{"compound": "LaAt3", "system": "Se replacing At (Se_{At}) (2-fold site) in a sheet, 1-in-24 replacement", "method": "HSE06", "work function Φ [eV]": 5.9}
{"compound": "Fe3Pt2", "system": "slab cut parallel to the (001) plane, slab thickness ca. 9 Å, Miller indices {100} in the underlying cubic lattice, Mn substitution at the outermost Fe positions", "method": "MVS", "remark": "doubtful", "work function Φ [eV]": 4.2}
{"compound": "FeAlGe", "space_group": "P4/nmm", "system": "(0 0 1) face, t_film = 5.5 Å", "method": "AM05", "work function Φ [eV]": 3.8}
{"compound": "TaWSi", "space_group": "Ima2", "system": "(0 1 0) face, t_film = 6.0 Å", "method": "vdW-DF-cx", "work function Φ [eV]": 3.8}
{"compound": "NbO2", "space_group": "P-1", "system": "(010) surface, 8.6 Å film", "method": "r2SCAN", "remark": "doubtful", "work function Φ [eV]": 4.6}
{"compound": "Hf2ZrIn3", "system": "(010) film, about 13 Å thick ({110} on the underlying tetragonal axes), with Ga for the outermost In", "method": "r2SCAN", "work function Φ [eV]": 3.8}
{"compound": "LaRu2Ge2", "space_group": "I4/mmm", "system": "(100) surface, 8.5 Å film", "method": "HSE12s", "work function Φ [eV]": 4.1}
{"compound": "Ta3Pd", "space_group": "Cmmm", "system": "(010) surface, 11.0 Å film", "method": "r2SCAN+SOC", "work function Φ [eV]": 4.5}
{"compound": "HfTi2C2N", "space_group": "I4mm", "system": "(1 1 0) face, t_film = 8.8 Å", "method": "MS-PBEl", "work function Φ [eV]": 3.4}
{"compound": "Mn6Co5Ga", "space_group": "Cmmm", "system": "(0 1 0) face, t_film = 6.0 Å", "method": "HSE06", "work function Φ [eV]": 4.0}
{"compound": "YIrGa", "space_group": "Pnma", "system": "(001) surface, 3.8 Å film", "method": "PBEsol", "work function Φ [eV]": 2.8}
{"compound": "PdCu2", "space_group": "I4/mmm", "system": "(0 0 1) face, t_film = 17.8 Å", "method": "r2SCAN", "work function Φ [eV]": 4.4}
{"compound": "Pd4Au5", "system": "slab cut parallel to the (100) plane, slab thickness ca. 8 Å, Miller indices {110} in the underlying cubic lattice, Ag substitution at the outermost Au positions", "method": "HSE12s+SOC", "work function Φ [eV]": 4.7}
{"compound": "LaZnAsN", "space_group": "P6_3mc", "system": "(11-20) face, t_film = 10.0 Å", "method": "r2SCAN", "work function Φ [eV]": 4.2}
{"compound": "Cu2GeTe3", "space_group": "Imm2", "system": "(010) surface, 6.3 Å film", "method": "PBEsol", "work function Φ [eV]": 4.8}
{"compound": "Ti3V", "space_group": "Cmcm", "system": "(0 1 0) face, t_film = 8.4 Å", "method": "r2SCAN", "work function Φ [eV]": 3.8}
{"compound": "La2Ir2Pt2P3", "space_group": "I-4m2", "system": "(1 0 0) face, t_film = 8.2 Å", "method": "PBEsol", "work function Φ [eV]": 4.1}
{"compound": "PtAg3", "system": "(010) film, about 8 Å thick ({110} on the underlying cubic axes), with Au for the outermost Ag", "method": "HSE06", "work function Φ [eV]": 5.0}
{"compound": "LaRhGa", "space_group": "P4/nmm", "system": "(1 0 0) face, t_film = 10.7 Å", "method": "HSE06", "work function Φ [eV]": 3.2}
{"compound": "AgCu2Al2", "space_group": "P4/mbm", "system": "(100) surface, 10.7 Å film", "method": "HISS", "remark": "doubtful", "work function Φ [eV]": 4.5}
{"compound": "ZrNiSi", "space_group": "P4/nmm", "system": "(0 0 1) face, t_film = 12.7 Å", "method": "r2SCAN", "work function Φ [eV]": 3.0}
{"compound": "CrRh2", "space_group": "P6_3/mmc", "system": "(0001) face, t_film = 6.4 Å", "method": "HSE06", "remark": "doubtful: the k-mesh, or the interpolation on it, may be too coarse", "work function Φ [eV]": 4.8}
{"compound": "Ca5ZnIn4", "system": "slab cut parallel to the (110) plane, approx. thickness 8 Å, Tl instead of the outermost In", "method": "mBEEF", "work function Φ [eV]": 3.5}
{"compound": "MoCr4", "space_group": "I4/m", "system": "(1 0 1) face, t_film = 10.6 Å", "method": "r2SCAN", "work function Φ [eV]": 4.1}